First-principles data

crystal	space group	case	theory	remark	formation energy E_f [eV]
Ni₂La₂AsP	No. 187	neutral nickel vacancy (next to 3 P), 24-site supercell, all Δμ = 0 relative to the elemental phases	r²SCAN	-	0.70
AlGa₂P₂As	No. 156	neutral aluminum vacancy (next to 1 As and 3 P), 36-site supercell, all Δμ = 0 relative to the elemental phases	GGA-PBEsol	doubtful	4.44